{"formula": "orthorhombic Ag3Sn (100) surface", "case": "7.2 Å thick film", "xc": "GGA-PBEsol", "work function [eV]": 4.52}
{"formula": "NiAuSn2 (11-20) surface", "sg": "P-3m1, trigonal", "case": "4.2 Å thick film", "xc": "GGA-PBE", "work function [eV]": 4.22}
{"formula": "Fe2GaN3 (010) surface", "sg": "Imm2, orthorhombic", "case": "4.7 Å thick film", "xc": "GGA-PBE", "remark": "doubtful", "work function [eV]": 5.62}
{"formula": "AuCuSn2 (010) surface", "sg": "Pnnm, orthorhombic", "case": "10.9 Å thick film", "xc": "rev-vdW-DF2", "work function [eV]": 4.52}
{"formula": "tetragonal MoSi2 (110) surface", "case": "9.0 Å thick film", "xc": "LDA", "work function [eV]": 4.45, "experiment": "MoSi2 (I4/mmm): work function = 4.73 eV"}
{"formula": "CoNiGeSi", "case": "(001) film, about 9 Å thick (on the ordered crystal's own axes), with Pt for the outermost Co", "xc": "GGA-PBEsol", "work function [eV]": 4.70}
{"formula": "delta-TiH2 (111) surface", "sg": "Fm-3m, cubic", "case": "10.2 Å thick film", "xc": "GGA-PBEsol", "work function [eV]": 4.26}
{"formula": "LiZn (110) surface", "sg": "Pm-3m, cubic", "case": "4.3 Å thick film", "xc": "GGA-PBEsol", "work function [eV]": 3.00}
{"formula": "Ni2Si", "sg": "Pnma", "case": "(010) surface, 7.4 Å film", "xc": "GGA-PBE", "work function [eV]": 4.79, "experiment": "Ni2Si (Pnma): work function = 4.9 eV"}
{"formula": "C11b WSi2 (001) surface", "case": "15.6 Å thick film", "xc": "GGA-PBEsol", "work function [eV]": 4.56, "experiment": "WSi2 (I4/mmm): work function = 4.7 eV (300 K)"}
{"formula": "VPt3", "sg": "Pm-3m", "case": "(111) surface, 6.8 Å film", "xc": "GGA-PBE", "work function [eV]": 5.21}
{"formula": "Ge6SiC (11-20) surface", "sg": "P3m1, trigonal", "case": "7.7 Å thick film", "xc": "GGA-PBE", "work function [eV]": 4.36}
{"formula": "ordered GeS0.5Se0.5", "case": "Ge-site Al (next to 2 S and 1 Se) in a sheet, Al doping level: 12.5%", "xc": "HSE03", "work function [eV]": 3.39}
{"formula": "WMo2 (001) surface", "sg": "Fmmm, orthorhombic", "case": "20.0 Å thick film", "xc": "GGA-PBEsol", "work function [eV]": 4.66}
{"formula": "Th2S3-type Ti2O3 (001) surface", "case": "8.2 Å thick film", "xc": "GGA-PBE", "work function [eV]": 3.73, "experiment": "Ti2O3 (R-3c): work function = 3.9 eV (single crystal, (10-12) face, UHV cleaved)"}
{"formula": "TaW (100) surface", "sg": "P2/m, monoclinic", "case": "6.6 Å thick film", "xc": "GGA-PBE", "work function [eV]": 3.86}
{"formula": "NiZnS4 (010) surface", "sg": "P2_1/c, monoclinic", "case": "11.4 Å thick film", "xc": "LDA", "work function [eV]": 4.94}
{"formula": "tetragonal rutile VO2 (100) surface", "case": "6.9 Å thick film", "xc": "GGA-PBE", "work function [eV]": 5.77, "experiment": "VO2 (P21/c): work function = 4.81 eV"}
{"formula": "TiZrTe4", "sg": "P2/m", "case": "sheet, 1 layer", "xc": "LDA", "work function [eV]": 5.15}
{"formula": "Ru", "case": "(111)-oriented slab, roughly 13 Å in thickness, outermost Ru sites occupied by Rh", "xc": "LDA", "work function [eV]": 5.34}
{"formula": "TaPbSe2", "sg": "P-6m2", "case": "(11-20) surface, 3.4 Å film", "xc": "GGA-PBEsol", "work function [eV]": 4.49}
{"formula": "C11b TaNi2 (110) surface", "case": "9.0 Å thick film", "xc": "GGA-PBEsol", "work function [eV]": 4.40}
{"formula": "MoFe2B4 (001) surface", "sg": "Immm, orthorhombic", "case": "18.8 Å thick film", "xc": "optB86b-vdW", "work function [eV]": 4.83}
{"formula": "TiNI", "case": "N-site C in a sheet, substituted fraction x = 1/8", "xc": "LDA", "work function [eV]": 5.48}